DFT results

crystal	method	remark	defect formation energy at the boundary minus that of the same defect in bulk TaN [eV]
diffusion of the pair of substitutional O and a vacancy on N sites along the (0001) twin boundary in WC-type TaN	r²SCAN	not checked against measurements	-1.77